Calculated properties

[BEEF-vdW] MgNi2Cu3 (R-3m), (0001) surface, 6.3 Å film (remark: doubtful): near-Fermi-level density of states (DOS, window half-width ≈ 0.2 eV) = 0.585 states/eV per atom
[DFT-r2SCAN] NbV2Ga2 (C2/m): near-Fermi-level density of states (DOS, window half-width ≈ 0.4 eV) = 0.599 states/eV per atom
[DFT-r2SCAN] Fe2Si (diiron silicide) (#164), substitutional Sn impurity at the Si site, substitution level 1/12 (remark: doubtful): near-Fermi-level density of states (DOS, window half-width ≈ 0.4 eV) = 0.450 states/eV per atom, DOS spin polarization near EF = 23.81 %, total spin moment per cell = 24.48 Bohr magnetons, largest single-site spin moment (m_max) = 2.799 Bohr magnetons
[r2SCAN+D3(BJ)] VSn2PtS8 (Cm): near-Fermi-level density of states (DOS, window half-width ≈ 0.4 eV) = 0.209 states/eV per atom, DOS spin polarization near EF = 57.80 %, largest single-site spin moment (m_max) = 1.160 Bohr magnetons